First-principles data

DFT (PBEsol) gives Zn4S3Se (#156) ((11-20) in-plane biaxial strain of +1.5%, no out-of-plane cell relaxation) an ε(0) of 9.7.
DFT (PBEsol) gives K4CdP2 (R-3m) (-0.8% uniaxial strain along [11-20]) (remark: doubtful) an ε(0) of 8.4.